First-principles data

crystal, symmetry, system, functional, remark, result
BN, F-43m, "(110) surface, 5.1 Å film", PBE, -, mean nearest-neighbour distance 1.487 angstrom; film thickness (nucleus to nucleus) 3.823 angstrom; closest atom–atom distance 1.461 angstrom
phi-AgIn2, I4/mcm, "(101) surface, 11.1 Å film", PBE, -, mean nearest-neighbour distance 2.921 angstrom; film thickness (nucleus to nucleus) 9.831 angstrom; closest atom–atom distance 2.883 angstrom
Sc4InN5, Immm, "(010) surface, 9.0 Å film", r2SCAN, -, mean nearest-neighbour distance 2.217 angstrom; film thickness (nucleus to nucleus) 6.893 angstrom; closest atom–atom distance 2.183 angstrom
orthorhombic PbSbO2Cl, Cmcm, "(100) face, 8.5 Å thick film", PBE, -, mean nearest-neighbour distance 2.330 angstrom; film thickness (nucleus to nucleus) 8.190 angstrom; closest atom–atom distance 1.985 angstrom
NaLiY2Se4, C2/m, "(010) surface, 6.1 Å film", PBEsol, -, mean nearest-neighbour distance 2.734 angstrom; film thickness (nucleus to nucleus) 4.194 angstrom; closest atom–atom distance 2.602 angstrom
monoclinic PtSnSe4, P2/m, "sheet, 2-layer-thick film", r2SCAN+rVV10, -, mean nearest-neighbour distance 2.552 angstrom; thickness between the outermost atoms 8.831 angstrom; mean layer spacing 5.825 angstrom
β-FeP4, C2/c, "(001) face, 8.2 Å thick film", PBEsol, doubtful, mean nearest-neighbour distance 2.168 angstrom; film thickness (nucleus to nucleus) 6.386 angstrom; closest atom–atom distance 2.089 angstrom
trigonal ordered Cd0.5Mg0.5S, P3m1, "(11-20) face, 8.2 Å thick film", PBEsol, -, mean nearest-neighbour distance 2.418 angstrom; film thickness (nucleus to nucleus) 6.586 angstrom; closest atom–atom distance 2.372 angstrom